Computed values

Task: estimate the B3LYP-D4/C-PCM result for the second intermediate in the aqueous cleavage of the Si-O bond of Si(OH)3-OAs(OH)2 (a cluster model of arsenic-doped oxide) by H2F3⁻ (3 further explicit waters, etchant at 1 mol/L, associative path; at this point: adduct).
Answer: r(Si–O_leaving) 1.948 Å, Si–F distance to the incoming group 1.687 Å and entering group–reaction centre–leaving group bond angle 178 deg

Q: What does r2SCAN+rVV10//rev-vdW-DF2 give for CH$_{3}$CH$_{2}$OH* → CH$_{2}$CH$_{2}$OH* + H* on Mo(110) precovered with 10.7 CO/nm² (cell cross-section 1.12 nm^2) (remark: not checked against measurements)?
A: The surface reaction energy ΔE, each adsorbate in its own cell is 0.05 eV.